{"compound": "GaP:C (F-43m, N_C = 3.9×10²⁰ cm⁻³, 1.56% of P sites)", "system": "periodic neutral impurities, r2SCAN lattice of the undoped host, spin-orbit coupling neglected", "method": "LAK on r2SCAN geometries", "remark": "the same calculation in HSE06 missed its lab check", "optical hole mass with EF shifted rigidly in the undoped host bands to give the same hole count [m_e]": 0.473, "unscreened intraband plasma energy ħω_p of the dopant-free host with the Fermi level rigidly shifted to the same hole density [eV]": 1.06}
{"compound": "heavily carbon-doped BP (F-43m, 2.7×10²¹ dopant atoms/cm³ on 6.25% of the phosphorus sites)", "system": "periodic neutral impurities, r2SCAN lattice of the undoped host, spin-orbit coupling neglected", "method": "r2SCAN", "remark": "the same calculation in HSE06 missed its lab check", "optical hole mass with EF shifted rigidly in the undoped host bands to give the same hole count [m_e]": 0.446, "unscreened intraband plasma energy ħω_p of the dopant-free host with the Fermi level rigidly shifted to the same hole density [eV]": 2.88}
{"compound": "GaP:Se (F-43m, N_Se = 7.7×10²⁰ cm⁻³, 3.12% of P sites)", "system": "periodic neutral impurities, r2SCAN lattice of the undoped host, spin-orbit coupling neglected", "method": "LAK on r2SCAN geometries", "remark": "the same calculation in HSE06 missed its lab check; the sampled k-points may miss some valleys", "m*e,opt of the undoped host at matched carrier density with jellium compensation [m_e]": 0.443, "unscreened free-carrier plasma energy of the undoped crystal with as many electrons and a uniform neutralising background [eV]": 1.55}
{"compound": "2H-stacked MoSe2 (P63/mmc) in which chlorine substitutes for 1.56% of the selenium atoms (impurity density 5.0×10²⁰ cm⁻³)", "system": "bulk layered host, neutral dopants in periodic supercell geometry, lattice held at undoped r2SCAN+rVV10 values, site sym. 3m, w/o SOC", "method": "LAK on r2SCAN+rVV10 geometries", "remark": "the same calculation in HSE06 missed its lab check; another form is close in energy, and other methods may prefer it; the sampled k-points may miss some valleys", "m*e,opt of the undoped host at matched carrier density with jellium compensation [m_e]": 0.667, "unscreened free-carrier plasma energy of the undoped crystal with as many electrons and a uniform neutralising background [eV]": 1.02}